TiPtRhZn (I-4m2) | r2SCAN+rVV10 | D(E) averaged from about 0.2 eV below to about 0.2 eV above EF: 0.328 states/eV per atom | Fermi velocity averaged over the Fermi surface: 6.150 10⁵ m/s
trigonal AgNaCu2Se2 (P-3m1) | PBEsol | bulk modulus: 53 GPa
VMo4 (R-3m) | HSE06 | bulk modulus: 276 GPa
hexagonal MgHf2C (P63/mmc) | PBEsol | wavenumber of the lowest-lying optical phonon at the Brillouin zone centre (negative if imaginary): 19.56 cm⁻¹ | phonon-limited in-plane resistivity ρab at room temperature: 20.43 micro-ohm cm | phonon contribution to the c-axis resistivity at room temperature: 54.52 micro-ohm cm | λep: 0.335 | conduction-electron mean free path at room temperature: 6.072 nm
orthorhombic NbW3 (Immm) | r2SCAN | maximum distance from W to its first-shell neighbors: 2.790 Å
cubic Ba3MgO (Pm-3m), -1% isotropic strain within the (001) plane | r2SCAN (remark: without LO-TO splitting) | ω_max(Γ): 144 cm⁻¹
tetragonal LuScTi4Co6 (I4/mmm) | LDA | net magnetic moment μ: 0.00 μ_B/atom
rhombohedral HgInPSe (R3m) | WC | theoretical bandgap energy: 0.00 eV
trigonal InAl3P4 (P3m1) | LDA (remark: without LO-TO splitting) | ω_max(Γ): 460 cm⁻¹
orthorhombic MgIr3 (Imm2), (001) plane strained biaxially by -2.25%, remaining dimensions unchanged | PET-OMat-S (machine-learned potential) | strain energy Es: 29.78 meV atom⁻¹ | avg. in-plane stress (+ = tension): -15.25 GPa
orthorhombic Ti4N3 (Cmmm), [010] axis strained uniaxially by -2.25% | r2SCAN | cell volume per atom: 10.6 Å³/atom
monoclinic Ca2Mg3CdSb4 (Cm) | LDA (remark: doubtful) | me*: 0.28 m_e
KNa2CuO2 (I4/mmm) | PBEsol | cell volume per atom: 16.2 Å³/atom
ZrVB4 (P6/mmm), 1 + 1 superlattice | PBEsol | D(E) averaged from about 0.4 eV below to about 0.4 eV above EF: 0.320 states/eV per atom | directionally averaged bare plasma frequency: 5.783 eV | in-plane Drude plasma frequency: 6.068 eV | unscreened plasma frequency along c: 5.166 eV | direction-averaged ρλ: 9.009 10⁻¹⁶ Ω m² | product of resistivity and electron mean free path in the ab plane: 8.231 10⁻¹⁶ Ω m²
tetragonal Cs2ZnCl2Br2 (I4/mmm) | r2SCAN+D3(BJ) | enthalpy of formation: -1.88 eV per atom
orthorhombic In2STe2 (Imm2) | r2SCAN | G_VRH: 12.27 GPa | VRH-averaged elastic modulus E: 30.55 GPa | ν_VRH: 0.245 | polycrystalline longitudinal elastic wave velocity vl: 2.683 km s⁻¹ | S-wave velocity of the polycrystalline material: 1.560 km s⁻¹